Task: estimate the MACE-MPA-0 (machine-learned potential) result for Y3Ag4InSe8 (C2/m).
Answer: energy of formation -0.94 eV/atom

Q: What does DFT (r2SCAN) give for Zr<sub>2</sub>AlB<sub>6</sub> (R-3m)?
A: The energy of formation is -0.67 eV/atom.